Relaxed structures from a DFT study of interstitial O near the interface of amorphous HfO2 on monolayer MoS2

They can include metastable forms and reference structures, such as a clean host or a free molecule. Learned potentials proposed many of the starting structures, and made any amorphous part.

A periodic cell (H8Hf46Mo16O97S32, charge -2), relaxed in r2SCAN+rVV10:
199
Lattice="12.6898 0 0 0 10.9897 0 0 0 19.6023" pbc="T T T"
S 1.373 1.254 1.55
S 7.692 1.253 1.511
S 10.896 1.26 1.539
S 6.098 4.003 1.527
S 9.309 3.993 1.514
S 12.492 3.996 1.54
S 1.383 6.742 1.548
S 7.693 6.749 1.509
S 10.902 6.739 1.499
S 2.961 9.506 1.55
S 9.306 9.518 1.526
S 12.498 9.499 1.509
S 4.518 1.257 1.554
S 2.944 3.996 1.585
S 4.506 6.76 1.575
S 6.104 9.5 1.555
Mo 2.944 0.338 3.122
Mo 6.117 0.341 3.1
Mo 9.286 0.35 3.076
Mo 12.474 0.326 3.091
Mo 1.363 3.076 3.13
Mo 4.538 3.084 3.12
Mo 7.706 3.092 3.062
Mo 10.891 3.098 3.091
Mo 2.95 5.832 3.133
Mo 6.121 5.837 3.087
Mo 9.295 5.839 3.051
Mo 12.476 5.832 3.091
Mo 1.373 8.576 3.093
Mo 4.536 8.585 3.124
Mo 7.705 8.579 3.071
Mo 10.903 8.574 3.051
S 7.704 1.271 4.637
S 10.864 1.257 4.641
S 6.145 4.009 4.644
S 9.287 4.02 4.622
S 7.721 6.753 4.625
S 10.866 6.75 4.611
S 9.308 9.476 4.59
S 12.47 9.476 4.629
S 1.337 1.232 4.666
S 4.539 1.25 4.676
S 2.96 3.996 4.696
S 12.461 4.015 4.666
S 4.557 6.748 4.676
S 1.358 6.752 4.672
S 2.942 9.488 4.674
S 6.142 9.496 4.666
H 8.802 10.096 6.714
H 8.952 3.407 7.091
O 2.4 1.928 7.197
H 11.17 7.356 7.163
O 9.124 10.754 7.335
H 6.264 5.451 7.421
O 12.094 7.47 7.418
O 11.941 10.649 7.354
Hf 10.712 1.154 7.521
O 6.651 6.342 7.505
O 12.094 2.5 7.555
O 3.571 6.615 7.56
O 4.354 9.648 7.58
O 5.292 3.884 7.72
O 1.562 4.634 7.659
O 8.913 2.855 7.889
O 1.877 9.675 7.917
O 5.139 1.09 8.103
Hf 3.089 0.347 8.161
Hf 3.571 4.737 8.225
O 10.998 5.039 8.232
Hf 1.122 2.702 8.511
O 7.445 9.024 8.485
Hf 12.631 9.223 8.498
Hf 0.107 5.762 8.563
Hf 6.526 2.586 8.666
Hf 3.28 8.192 8.658
Hf 5.825 10.262 8.889
O 1.294 7.445 9.056
O 7.4 0.726 9.222
Hf 7.126 7.09 9.232
O 9.08 6.54 9.345
O 10.335 0.75 9.385
O 10.661 8.926 9.424
Hf 8.971 10.101 9.424
O 1.438 0.972 9.514
O 7.403 4.468 9.489
Hf 9.538 4.535 9.485
O 3.019 3.193 9.556
O 5.217 8.01 9.593
O 3.851 10.585 9.892
O 0.648 4.175 10.043
O 3.59 5.579 10.076
O 10.96 3.348 10.436
O 12.129 6.5 10.387
O 0.485 9.62 10.434
O 5.825 2.573 10.51
O 3.029 8.152 10.842
Hf 10.167 7.419 10.947
O 8.443 8.6 10.861
O 6.176 10.314 10.894
O 8.342 2.745 11.011
O 6.521 6.261 11.076
Hf 10.091 1.718 11.173
Hf 0.907 7.78 11.215
O 8.791 0.031 11.317
Hf 2.748 4.027 11.366
O 10.151 5.412 11.359
Hf 4.578 6.808 11.368
Hf 0.973 0.398 11.486
Hf 6.926 1.095 11.528
Hf 6.802 4.219 11.517
Hf 12.082 4.691 11.638
Hf 4.233 10.055 11.759
O 11.848 1.183 11.864
O 1.436 5.598 11.93
O 1.795 2.268 12.137
O 11.636 8.181 12.135
O 4.782 4.497 12.154
O 5.279 8.484 12.483
O 2.43 10.408 12.457
O 4.954 0.692 12.699
Hf 8.301 9.419 12.776
O 8.155 4.772 13.011
O 9.212 7.492 12.989
O 6.745 2.62 13.094
O 1.461 8.006 13.08
O 9.752 1.859 13.21
O 3.694 6.61 13.231
O 0.147 10.615 13.287
O 7.351 0.073 13.381
O 12.313 3.633 13.356
O 10.092 9.895 13.478
O 2.752 4.104 13.615
O 12.205 6.194 13.691
Hf 11.189 0.567 13.938
Hf 1.768 6.135 14.015
Hf 11.079 7.976 14.093
Hf 1.394 2.628 14.185
O 5.995 6.001 14.193
Hf 8.494 3.122 14.256
Hf 4.622 4.513 14.396
Hf 8.025 6.379 14.361
Hf 4.981 7.812 14.372
O 7.151 8.411 14.395
Hf 1.537 9.584 14.395
Hf 5.89 0.977 14.465
O 1.98 0.676 14.806
O 3.575 9.22 14.824
O 4.7 2.54 15.101
O 9.971 6.226 15.095
Hf 11.552 4.826 15.177
O 12.321 9.067 15.209
O 12.518 1.803 15.321
O 0.927 4.624 15.331
O 10.189 3.302 15.429
O 1.625 7.529 15.433
O 7.481 1.905 15.541
O 7.835 4.609 15.509
O 3.45 5.764 15.511
O 10.293 0.561 15.717
O 5.703 10.414 15.686
O 9.649 8.776 15.87
O 2.296 2.745 16.174
O 11.912 6.596 16.415
O 5.256 7.873 16.378
O 7.806 6.959 16.455
Hf 7.149 8.979 16.548
O 5.317 4.487 16.61
O 1.699 9.78 16.672
Hf 1.353 0.821 16.774
Hf 3.914 9.615 16.851
Hf 11.266 2.13 16.999
Hf 4.24 2.612 17.124
Hf 10.057 7.185 17.075
Hf 0.674 7.895 17.075
O 8.095 10.655 17.144
O 11.82 4.142 17.153
Hf 1.221 4.126 17.314
Hf 7.17 5.125 17.311
Hf 10.259 10.268 17.252
O 12.101 0.211 17.445
O 3.37 0.645 17.399
Hf 7.74 1.656 17.496
Hf 3.762 6.147 17.451
O 1.568 6.097 17.809
O 3.153 8.043 17.884
O 11.43 8.554 17.902
O 5.806 1.691 17.951
O 0.568 2.329 18.037
O 9.758 1.372 18.128
O 3.243 4.156 18.11
O 5.71 9.53 18.131
O 7.846 3.528 18.177
O 8.77 8.552 18.219
O 9.149 5.74 18.255
O 5.661 6.189 18.507
H 5.909 10.411 18.483
H 9.53 4.916 18.581
H 5.837 7.079 18.843
H 8.585 8.378 19.146

A periodic cell (H8Hf46Mo16O97S32), relaxed in r2SCAN+rVV10:
199
Lattice="12.6898 0 0 0 10.9897 0 0 0 19.6023" pbc="T T T"
S 1.363 1.394 1.549
S 7.683 1.396 1.514
S 10.889 1.402 1.545
S 6.096 4.138 1.528
S 9.299 4.123 1.522
S 12.478 4.127 1.534
S 1.371 6.883 1.526
S 7.685 6.889 1.503
S 10.885 6.873 1.488
S 12.487 9.648 1.498
S 2.956 9.652 1.537
S 9.293 9.665 1.517
S 4.511 1.4 1.55
S 2.936 4.136 1.572
S 4.503 6.904 1.562
S 6.099 9.651 1.55
Mo 9.283 5.975 3.049
Mo 10.895 8.713 3.035
Mo 2.936 0.48 3.115
Mo 6.108 0.486 3.099
Mo 9.277 0.491 3.074
Mo 12.464 0.465 3.093
Mo 1.354 3.218 3.123
Mo 4.529 3.226 3.113
Mo 7.697 3.229 3.07
Mo 10.882 3.234 3.099
Mo 2.941 5.973 3.114
Mo 6.113 5.977 3.08
Mo 12.466 5.971 3.073
Mo 1.365 8.717 3.074
Mo 4.528 8.729 3.11
Mo 7.696 8.719 3.064
S 7.696 1.408 4.642
S 10.85 1.387 4.645
S 6.131 4.153 4.642
S 9.279 4.16 4.63
S 7.711 6.895 4.618
S 10.858 6.889 4.593
S 9.303 9.611 4.577
S 12.465 9.605 4.611
S 1.331 1.374 4.662
S 4.528 1.394 4.672
S 2.951 4.143 4.683
S 12.455 4.163 4.656
S 1.35 6.893 4.651
S 4.543 6.89 4.659
S 2.933 9.627 4.661
S 6.131 9.637 4.658
H 9.01 10.092 6.695
H 11.185 7.453 7.016
O 2.457 2.042 7.227
H 8.995 3.411 7.151
O 12.026 2.572 7.327
O 11.857 10.659 7.267
H 6.266 5.444 7.392
O 12.076 7.525 7.381
O 9.116 10.782 7.361
O 6.7 6.306 7.517
Hf 10.687 1.192 7.553
O 1.555 4.762 7.601
O 3.608 6.615 7.619
O 5.29 3.882 7.763
O 4.268 9.803 7.795
O 8.906 2.809 7.91
O 1.868 9.792 7.964
O 5.144 1.096 8.227
Hf 3.069 0.528 8.323
Hf 0.997 2.852 8.34
Hf 3.555 4.722 8.263
O 10.973 4.979 8.327
Hf 12.626 9.294 8.413
O 7.548 8.964 8.473
Hf 6.56 2.603 8.622
Hf 0.057 5.819 8.553
Hf 3.22 8.226 8.611
Hf 5.951 10.204 8.801
O 1.267 7.511 9.034
O 7.465 0.672 9.229
Hf 7.182 7.021 9.245
O 0.979 1.11 9.295
O 9.1 6.439 9.434
O 10.673 8.855 9.442
Hf 9.063 10.058 9.419
O 10.434 0.71 9.451
O 7.444 4.431 9.536
O 5.275 8.074 9.537
O 2.94 3.19 9.577
Hf 9.579 4.405 9.613
O 0.542 4.257 9.884
O 3.696 5.534 10.153
O 3.114 0.196 10.327
O 12.168 6.539 10.428
O 0.406 9.693 10.367
O 5.915 2.558 10.485
O 11.094 3.192 10.575
O 3.032 8.297 10.734
O 5.699 10.59 10.714
O 8.398 8.53 10.85
O 8.529 2.669 10.985
Hf 10.186 7.362 10.963
O 6.474 6.226 11.092
Hf 1.12 0.524 11.192
Hf 0.872 7.92 11.161
Hf 10.282 1.578 11.324
Hf 4.595 6.988 11.268
O 8.815 10.952 11.332
Hf 7.048 1.063 11.372
Hf 2.94 3.981 11.444
O 10.239 5.344 11.391
Hf 6.831 4.163 11.542
Hf 12.184 4.666 11.632
Hf 3.999 10.218 11.868
O 1.499 5.415 11.95
O 1.775 2.302 12.088
O 11.671 8.186 12.148
O 12.032 0.793 12.22
O 4.881 4.211 12.29
O 5.2 8.604 12.475
O 2.027 10.232 12.48
Hf 8.14 9.289 12.751
O 6.864 2.399 13.021
O 8.171 4.681 13.029
O 9.272 7.414 13.037
O 1.506 7.872 13.026
O 6.894 10.807 13.041
O 4.41 0.676 13.071
O 3.744 6.526 13.101
O 10.231 9.698 13.11
O 9.857 1.801 13.302
O 12.307 3.567 13.373
O 12.21 6.105 13.647
O 2.777 4.023 13.684
Hf 1.785 6.061 13.978
Hf 1.324 2.587 14.138
Hf 11.128 7.853 14.098
O 9.266 10.352 14.058
Hf 11.153 0.413 14.181
O 6.015 5.951 14.182
Hf 8.527 3.032 14.293
Hf 4.986 7.727 14.322
Hf 5.862 0.898 14.404
Hf 4.64 4.468 14.435
Hf 8.048 6.293 14.391
O 7.134 8.304 14.378
Hf 1.577 9.456 14.374
O 12.228 9.607 14.582
O 1.692 0.539 14.672
O 3.544 9.11 14.821
O 4.797 2.517 15.138
O 9.997 6.131 15.13
Hf 11.569 4.738 15.185
O 0.946 4.554 15.328
O 12.435 1.769 15.365
O 1.358 7.538 15.361
O 7.527 1.755 15.503
O 10.161 3.272 15.517
O 7.794 4.536 15.51
O 3.454 5.865 15.451
O 5.709 10.321 15.65
O 10.245 0.612 15.92
O 9.997 8.7 15.863
O 2.274 2.587 16.112
O 11.991 6.575 16.352
O 5.233 7.805 16.351
O 7.861 6.952 16.465
O 5.288 4.521 16.598
Hf 7.067 8.914 16.559
O 1.647 9.676 16.641
Hf 1.287 0.719 16.725
Hf 3.893 9.52 16.831
Hf 11.236 2.091 17.113
Hf 4.248 2.461 17.099
Hf 10.18 7.103 17.099
O 8.108 10.515 17.138
O 11.848 4.107 17.179
Hf 0.835 7.735 17.236
O 3.349 0.532 17.3
Hf 1.243 3.986 17.294
Hf 7.203 5.079 17.328
Hf 3.816 6.004 17.433
Hf 10.294 10.171 17.379
O 12.103 0.118 17.476
Hf 7.771 1.544 17.48
O 1.634 5.932 17.831
O 3.069 7.925 17.799
O 5.825 1.564 17.903
O 11.632 8.441 17.946
O 0.564 2.222 18.029
O 3.264 4.009 18.045
O 7.832 3.434 18.114
O 5.658 9.451 18.123
O 9.165 5.664 18.229
O 9.744 1.273 18.259
O 8.995 8.511 18.255
O 5.679 6.119 18.508
H 5.848 10.323 18.502
H 9.535 4.872 18.636
H 5.843 6.934 18.999
H 8.887 8.308 19.19

A periodic cell (H8Hf46Mo16O97S32, charge +2), relaxed in r2SCAN+rVV10:
199
Lattice="12.6898 0 0 0 10.9897 0 0 0 19.6023" pbc="T T T"
S 7.723 1.404 1.527
S 6.139 4.146 1.546
S 9.337 4.129 1.536
S 12.522 4.131 1.546
S 1.418 6.883 1.546
S 7.725 6.892 1.519
S 10.926 6.875 1.499
S 12.533 9.647 1.507
S 9.339 9.671 1.523
S 1.409 1.399 1.559
S 4.557 1.406 1.569
S 10.928 1.407 1.551
S 2.985 4.141 1.592
S 4.549 6.908 1.584
S 3.001 9.653 1.556
S 6.143 9.655 1.567
Mo 10.938 8.718 3.04
Mo 2.979 0.485 3.128
Mo 6.153 0.49 3.112
Mo 9.32 0.496 3.078
Mo 12.505 0.47 3.096
Mo 1.398 3.221 3.133
Mo 4.574 3.23 3.13
Mo 7.738 3.236 3.082
Mo 10.923 3.237 3.103
Mo 2.987 5.977 3.133
Mo 6.157 5.983 3.098
Mo 9.323 5.98 3.059
Mo 12.506 5.973 3.083
Mo 1.407 8.717 3.087
Mo 4.572 8.732 3.126
Mo 7.742 8.725 3.073
S 7.744 1.412 4.648
S 10.893 1.392 4.646
S 9.324 4.164 4.637
S 7.757 6.903 4.629
S 10.9 6.895 4.596
S 9.349 9.619 4.581
S 12.504 9.612 4.611
S 1.373 1.379 4.662
S 4.573 1.397 4.682
S 2.993 4.143 4.693
S 6.177 4.157 4.656
S 12.494 4.162 4.66
S 1.389 6.893 4.658
S 4.59 6.894 4.672
S 2.976 9.63 4.668
S 6.181 9.642 4.667
H 9.038 10.112 6.696
H 11.211 7.435 7.045
O 2.453 2.029 7.218
H 9.067 3.39 7.17
O 11.889 10.654 7.246
O 12.047 2.583 7.335
O 12.126 7.502 7.345
H 6.291 5.421 7.411
O 9.139 10.811 7.353
O 6.716 6.29 7.523
Hf 10.724 1.19 7.588
O 1.554 4.761 7.604
O 3.647 6.6 7.551
O 5.303 3.862 7.772
O 4.292 9.786 7.777
O 8.98 2.785 7.927
O 1.892 9.759 7.94
O 5.137 1.081 8.245
Hf 3.571 4.72 8.241
Hf 3.071 0.499 8.305
Hf 1.015 2.853 8.358
O 10.99 4.994 8.363
O 7.535 8.991 8.415
Hf 12.65 9.278 8.379
Hf 0.079 5.819 8.574
Hf 3.275 8.188 8.579
Hf 6.565 2.579 8.654
Hf 5.952 10.215 8.82
O 1.324 7.475 9.013
O 7.484 0.665 9.243
Hf 7.17 7.075 9.232
O 0.988 1.094 9.293
O 10.639 8.779 9.275
O 9.069 6.403 9.431
Hf 9.053 10.055 9.395
O 10.472 0.67 9.475
O 7.467 4.343 9.549
O 5.272 8.065 9.542
O 2.94 3.195 9.56
Hf 9.589 4.357 9.617
O 0.558 4.284 9.916
O 3.659 5.568 10.115
O 3.131 0.165 10.304
O 0.412 9.659 10.348
O 5.919 2.519 10.519
O 12.169 6.636 10.475
O 11.105 3.174 10.603
O 3.064 8.276 10.73
O 8.319 8.495 10.795
O 5.76 10.566 10.753
Hf 10.123 7.333 10.888
O 8.546 2.617 11.039
O 6.489 6.2 11.052
Hf 1.016 7.922 11.109
Hf 1.139 0.514 11.192
Hf 4.623 6.93 11.298
O 8.845 10.902 11.325
Hf 7.073 1.044 11.433
Hf 10.305 1.543 11.353
Hf 2.895 4.004 11.417
O 10.225 5.334 11.371
Hf 6.821 4.144 11.539
Hf 12.162 4.714 11.648
O 10.755 9.288 11.671
Hf 4.031 10.189 11.844
O 1.49 5.464 11.952
O 1.765 2.303 12.072
O 4.846 4.3 12.242
O 11.662 8.376 12.226
O 12.06 0.778 12.263
O 5.217 8.59 12.455
O 2.056 10.219 12.467
Hf 8.291 9.289 12.74
O 4.528 0.628 13.033
O 6.824 2.425 13.043
O 8.167 4.676 13.025
O 9.299 7.396 13.016
O 1.428 7.886 13.023
O 3.719 6.587 13.135
O 7.111 10.845 13.176
O 9.791 1.659 13.332
O 12.271 3.598 13.364
O 12.083 6.182 13.571
O 2.758 4.025 13.66
O 9.886 9.828 13.746
Hf 1.792 6.091 13.981
Hf 1.291 2.605 14.119
Hf 11.185 0.371 14.2
O 5.981 5.967 14.176
Hf 8.506 3.013 14.28
Hf 5.016 7.781 14.323
Hf 10.995 7.898 14.292
Hf 5.886 0.885 14.444
Hf 4.62 4.461 14.429
Hf 8.01 6.279 14.382
O 7.177 8.314 14.38
Hf 1.587 9.46 14.368
O 1.638 0.554 14.649
O 12.23 9.562 14.615
O 3.553 9.154 14.818
O 4.765 2.503 15.128
Hf 11.527 4.794 15.116
O 9.912 6.137 15.195
O 0.894 4.614 15.294
O 12.407 1.796 15.371
O 1.437 7.552 15.368
O 7.51 1.778 15.541
O 10.16 3.283 15.457
O 7.747 4.516 15.5
O 3.414 5.806 15.461
O 5.713 10.31 15.682
O 10.168 0.543 15.87
O 9.835 8.705 15.975
O 2.221 2.624 16.092
O 11.911 6.803 16.167
O 5.223 7.813 16.352
O 7.809 6.923 16.494
O 5.248 4.504 16.607
Hf 7.083 8.902 16.586
O 1.622 9.707 16.635
Hf 1.245 0.753 16.713
Hf 3.889 9.541 16.84
Hf 11.186 2.147 17.057
Hf 4.199 2.496 17.089
O 11.78 4.215 17.132
Hf 10.117 7.092 17.183
Hf 0.8 7.799 17.209
O 8.062 10.537 17.233
O 3.308 0.561 17.285
Hf 1.185 4.038 17.263
Hf 7.151 5.072 17.323
O 12.052 0.144 17.443
Hf 3.77 6.025 17.426
Hf 10.229 10.214 17.432
Hf 7.709 1.565 17.514
O 1.539 5.987 17.804
O 3.048 7.947 17.798
O 5.763 1.609 17.921
O 0.471 2.284 17.992
O 3.187 4.05 18.04
O 11.572 8.429 17.996
O 7.815 3.448 18.145
O 5.642 9.42 18.149
O 9.729 1.303 18.23
O 9.107 5.664 18.295
O 8.908 8.491 18.3
O 5.627 6.122 18.512
H 5.853 10.273 18.557
H 9.446 4.84 18.667
H 5.794 6.982 18.919
H 8.727 8.272 19.22

A periodic cell (H8Hf46Mo16O97S32, charge +2), relaxed in r2SCAN+rVV10:
199
Lattice="12.6898 0 0 0 10.9897 0 0 0 19.6023" pbc="T T T"
S 7.749 1.373 1.526
S 10.965 1.373 1.547
S 9.366 4.103 1.527
S 10.963 6.848 1.505
S 7.752 6.862 1.52
S 9.371 9.63 1.524
S 12.57 9.614 1.524
S 1.445 1.367 1.578
S 4.581 1.374 1.585
S 3.015 4.112 1.61
S 6.162 4.119 1.55
S 12.561 4.103 1.555
S 1.452 6.854 1.569
S 4.576 6.875 1.601
S 3.029 9.62 1.583
S 6.167 9.619 1.577
Mo 10.969 8.688 3.049
Mo 12.537 0.44 3.108
Mo 6.183 0.459 3.118
Mo 9.35 0.464 3.069
Mo 4.606 3.2 3.144
Mo 7.768 3.207 3.075
Mo 10.951 3.211 3.095
Mo 12.533 5.941 3.096
Mo 6.189 5.952 3.106
Mo 9.354 5.951 3.055
Mo 1.437 8.685 3.114
Mo 4.602 8.696 3.146
Mo 7.772 8.694 3.076
Mo 3.009 0.455 3.154
Mo 1.429 3.188 3.152
Mo 3.018 5.945 3.155
S 7.781 1.385 4.64
S 10.916 1.368 4.632
S 9.354 4.136 4.628
S 7.792 6.871 4.632
S 10.926 6.863 4.601
S 9.38 9.594 4.579
S 12.526 9.586 4.627
S 1.408 1.353 4.679
S 4.612 1.367 4.694
S 3.025 4.109 4.707
S 6.216 4.125 4.659
S 12.514 4.127 4.665
S 1.415 6.856 4.678
S 4.627 6.858 4.689
S 3.01 9.595 4.689
S 6.218 9.612 4.675
H 8.998 10.072 6.701
H 8.98 3.438 7.14
O 2.387 1.991 7.178
H 11.101 7.456 7.157
O 11.844 10.676 7.239
O 12.014 2.582 7.317
O 9.085 10.802 7.322
H 6.266 5.436 7.397
O 12.04 7.536 7.365
Hf 10.657 1.208 7.541
O 6.683 6.313 7.487
O 3.587 6.637 7.538
O 1.538 4.751 7.569
O 5.279 3.881 7.715
O 4.258 9.801 7.805
O 8.906 2.822 7.888
O 1.859 9.791 7.942
O 5.106 1.101 8.234
Hf 3.549 4.742 8.207
Hf 3.039 0.509 8.341
O 10.962 5.012 8.289
Hf 0.974 2.839 8.373
Hf 12.613 9.31 8.408
Hf 0.064 5.829 8.535
O 7.526 8.982 8.459
Hf 6.529 2.6 8.644
Hf 3.222 8.209 8.61
Hf 5.939 10.221 8.815
O 1.255 7.515 9.007
O 7.441 0.703 9.217
Hf 7.157 7.039 9.226
O 10.381 0.741 9.412
O 0.997 1.126 9.363
O 9.084 6.468 9.387
O 10.666 8.881 9.398
Hf 9.043 10.076 9.405
O 2.933 3.192 9.492
O 7.422 4.434 9.511
O 5.254 8.063 9.541
Hf 9.558 4.439 9.576
O 0.531 4.274 9.871
O 3.671 5.551 10.081
O 3.13 0.161 10.328
O 0.434 9.693 10.347
O 12.16 6.554 10.418
O 5.869 2.567 10.502
O 11.049 3.227 10.544
O 3.026 8.229 10.735
O 5.773 10.559 10.748
O 8.419 8.565 10.849
Hf 10.182 7.382 10.931
O 8.451 2.693 11.006
O 6.487 6.238 11.072
Hf 0.866 7.927 11.145
Hf 1.126 0.49 11.287
Hf 10.216 1.601 11.289
Hf 4.586 6.928 11.294
O 8.797 10.965 11.304
Hf 7.019 1.084 11.424
Hf 2.904 3.987 11.387
O 10.209 5.368 11.355
Hf 6.817 4.183 11.532
Hf 12.147 4.685 11.62
Hf 4.037 10.163 11.837
O 1.48 5.411 11.937
O 11.857 0.657 11.978
O 1.764 2.371 12.015
O 11.618 8.255 12.129
O 4.843 4.329 12.239
O 2.107 10.081 12.447
O 5.229 8.578 12.457
Hf 8.252 9.332 12.764
O 4.525 0.627 13.015
O 6.803 2.461 13.044
O 8.162 4.693 13.029
O 9.242 7.415 12.99
O 1.425 7.819 13.034
O 3.721 6.581 13.156
O 7.104 10.901 13.185
O 9.82 1.731 13.304
O 12.251 3.554 13.365
O 9.965 9.857 13.51
O 0.699 0.658 13.603
O 2.77 4.037 13.65
O 12.145 6.116 13.628
Hf 1.772 6.039 13.973
Hf 11.232 0.365 14.084
Hf 1.274 2.686 14.127
Hf 11.027 7.93 14.056
O 5.992 5.978 14.2
Hf 8.513 3.025 14.27
Hf 5.01 7.782 14.324
Hf 5.863 0.903 14.444
Hf 4.628 4.478 14.424
Hf 8.025 6.3 14.382
O 7.163 8.345 14.398
Hf 1.554 9.345 14.357
O 1.807 0.547 14.609
O 12.217 9.523 14.645
O 3.522 9.127 14.83
O 4.751 2.517 15.126
O 9.958 6.17 15.134
Hf 11.527 4.795 15.178
O 0.902 4.562 15.31
O 1.397 7.504 15.381
O 7.499 1.801 15.53
O 12.52 1.779 15.515
O 10.172 3.266 15.487
O 7.796 4.535 15.51
O 3.401 5.781 15.479
O 5.673 10.317 15.67
O 10.255 0.538 15.802
O 9.835 8.724 15.879
O 2.239 2.598 16.13
O 11.953 6.604 16.36
O 5.209 7.809 16.362
O 7.814 6.937 16.476
O 5.269 4.504 16.611
Hf 7.073 8.912 16.57
O 1.584 9.707 16.613
Hf 1.208 0.769 16.84
Hf 3.866 9.537 16.837
Hf 11.182 2.128 17.072
Hf 4.205 2.497 17.092
Hf 10.121 7.133 17.094
O 8.059 10.558 17.145
O 11.817 4.119 17.184
Hf 0.786 7.759 17.226
O 3.302 0.544 17.292
Hf 1.209 4.009 17.304
Hf 7.167 5.083 17.318
Hf 10.228 10.208 17.335
Hf 3.779 6.022 17.43
O 12.041 0.173 17.548
Hf 7.7 1.577 17.497
O 1.584 5.955 17.846
O 3.028 7.947 17.805
O 5.758 1.582 17.934
O 11.56 8.483 17.926
O 0.569 2.264 18.132
O 3.228 4.037 18.069
O 5.631 9.453 18.145
O 9.689 1.294 18.199
O 7.794 3.456 18.165
O 9.143 5.685 18.248
O 8.893 8.526 18.25
O 5.644 6.144 18.524
H 5.823 10.338 18.493
H 9.529 4.872 18.594
H 5.809 7.034 18.864
H 8.748 8.298 19.173
